Task: estimate the binary-encounter-Bethe (BEB) theory on Hartree-Fock orbitals with an ωB97M-V threshold result for gaseous PO(OMe) (name: methoxooxophosphorus) (remark: not checked against measurements).
Answer: peak total electron-impact ionization cross section 8.05 Å² and electron energy at the peak of the ionization cross section 86 eV

Q: What does HSE06 hybrid DFT give for an interstitial H atom near the interface of an Al<sub>2</sub>O<sub>3</sub> layer on Si(001) (7.9 Å into the Si from interface 2, the lower (001) face of Si against Al2O3, bonded to 2 Si at charge +1, bonded to 1 Si at charge -1, Fermi level at the VBM of Si, against H2 molecules) (remark: one site in one model; not checked against measurements)?
A: The formation energy (charge +1) is 0.87 eV, the formation energy (charge 0) is 1.69 eV and the formation energy (charge -1) is 2.41 eV.